{"formula": "WSnS₄", "case": "Cr substitutional on Sn in a sheet, 1 out of 6", "xc": "hybrid DFT (HSE06)", "remark": "doubtful", "electronic density of states near the Fermi level (within about 0.4 eV) [states/eV per atom]": 0.150}
{"formula": "triclinic Hf₂TaS₄Se₂", "sg": "P-1", "case": "Sb substitutional on Se, 1 out of 8", "xc": "HSE06+D3(BJ)", "electronic density of states near the Fermi level (within about 0.4 eV) [states/eV per atom]": 0.172}